formula  symmetry  theory  result
orthorhombic RbBaPO4  #62  r2SCAN  avg. on-site spring constant k of Rb 53 N/m; avg. on-site spring constant k of Ba 98 N/m; avg. on-site spring constant k of P 988 N/m; avg. on-site spring constant k of O 295 N/m
AlSiAsSe  P3m1  r2SCAN+rVV10  avg. on-site spring constant k of Al 171 N/m; avg. on-site spring constant k of Si 203 N/m; avg. on-site spring constant k of As 161 N/m; avg. on-site spring constant k of Se 143 N/m
BaZnGe  P63/mmc  r2SCAN  avg. on-site spring constant k of Ba 53 N/m; avg. on-site spring constant k of Zn 72 N/m; avg. on-site spring constant k of Ge 81 N/m
A15 Mo3Ga  #223  r2SCAN  avg. on-site spring constant k of Mo 236 N/m; avg. on-site spring constant k of Ga 172 N/m
rhombohedral TlSmSe2  #166  r2SCAN+rVV10  avg. on-site spring constant k of Tl 26 N/m; avg. on-site spring constant k of Sm 113 N/m; avg. on-site spring constant k of Se 79 N/m
monoclinic InGa2N3  #9  r2SCAN  avg. on-site spring constant k of In 262 N/m; avg. on-site spring constant k of Ga 280 N/m; avg. on-site spring constant k of N 276 N/m
orthorhombic NbOF3  #63  r2SCAN+rVV10  avg. on-site spring constant k of Nb 623 N/m; avg. on-site spring constant k of O 253 N/m; avg. on-site spring constant k of F 151 N/m
tetragonal ordered Mg0.75Zn0.25O  #123  r2SCAN  avg. on-site spring constant k of Mg 184 N/m; avg. on-site spring constant k of Zn 155 N/m; avg. on-site spring constant k of O 185 N/m
HoCrO4  I4122  r2SCAN+U  avg. on-site spring constant k of Ho 207 N/m; avg. on-site spring constant k of Cr 735 N/m; avg. on-site spring constant k of O 235 N/m
A15 V3Rh  -  r2SCAN  avg. on-site spring constant k of V 172 N/m; avg. on-site spring constant k of Rh 203 N/m
monoclinic TbO(OH)  -  r2SCAN  avg. on-site spring constant k of Tb 260 N/m; avg. on-site spring constant k of O 270 N/m; avg. on-site spring constant k of H 284 N/m
tetragonal VF2  #136  r2SCAN+U  avg. on-site spring constant k of V 250 N/m; avg. on-site spring constant k of F 124 N/m
trigonal LaRh2O6  #162  r2SCAN  avg. on-site spring constant k of La 97 N/m; avg. on-site spring constant k of Rh 533 N/m; avg. on-site spring constant k of O 184 N/m
cubic FeCo3  #225  r2SCAN  avg. on-site spring constant k of Fe 171 N/m; avg. on-site spring constant k of Co 161 N/m
monoclinic Ca3Si2O7  #14  r2SCAN  avg. on-site spring constant k of Ca 133 N/m; avg. on-site spring constant k of Si 761 N/m; avg. on-site spring constant k of O 288 N/m
RbDy2Cl7  Pnma  r2SCAN+rVV10  avg. on-site spring constant k of Rb 21 N/m; avg. on-site spring constant k of Dy 167 N/m; avg. on-site spring constant k of Cl 74 N/m